DFT results

Compound	Space group	Case	Functional	Result
MgMnTe2	P3m1	-	DFT-PBEsol	largest spin moment on one atom 4.316 μB
tetragonal BaO2	I4/mmm	(001) surface, 13.5 Å film	DFT-PBEsol	surface energy 0.29 J/m2